Crystal  Symmetry  Theory  Result
C$_{12}$H$_{10}$CoN$_2$O$_6$  C2/c, no. 15  r2SCAN+rVV10 shifted to the HSE06 gap  refractive index at 589 nm (at 27° from a) 1.61; refractive index at 589 nm (along b) 2.01; refractive index at 589 nm (at 36° from c) 2.01
C$_6$H$_5$Cl$_3$KNO$_5$Ru  P-1, no. 2  r2SCAN+rVV10 shifted to the HSE06 gap  refractive index at 589 nm (at 31° from a) 1.76; refractive index at 589 nm (nearly perpendicular to the ab plane) 1.86; refractive index at 589 nm (at 47° from b) 2.25
Cd$_2$ZnO$_3$  Imm2, no. 44  r2SCAN shifted to the HSE06 gap  refractive index at 589 nm (along a) 2.16; refractive index at 589 nm (along b) 2.17; refractive index at 589 nm (along c) 2.19
YTiSbO6  P-31c  r2SCAN shifted to the HSE06 gap  refractive index at 589 nm (across c) 2.08; refractive index at 589 nm (along c) 1.97
LiB$_2$AsO$_6$  R-3, no. 148  r2SCAN shifted to the HSE06 gap  refractive index at 589 nm (across c) 1.82; refractive index at 589 nm (along c) 1.70
La$_2$CuGaSe$_5$  Cmc2$_1$, no. 36  r2SCAN+rVV10 shifted to the HSE06 gap  refractive index at 589 nm (along a) 3.33; refractive index at 589 nm (along b) 3.15; refractive index at 589 nm (along c) 3.28
Rb$_2$SnS$_3$  C2/m, no. 12  r2SCAN+rVV10 shifted to the HSE06 gap  refractive index at 589 nm (along b) 1.98; refractive index at 589 nm (at 61° from a) 2.08; refractive index at 589 nm (at 26° from c) 2.11
K$_3$YSb$_2$Te$_6$  C2/m, no. 12  r2SCAN+rVV10 shifted to the HSE06 gap  refractive index at 589 nm (perpendicular to the ab plane) 3.47; refractive index at 589 nm (along a) 6.17; refractive index at 589 nm (along b) 6.22